Calculated properties

Al7P5As2 (R3m) by r2SCAN0 => computed energy band gap 2.81 eV
Ge6SnSi3C6 (Pm), +2% biaxial strain in the (001) plane by r2SCAN0 => computed energy band gap 1.49 eV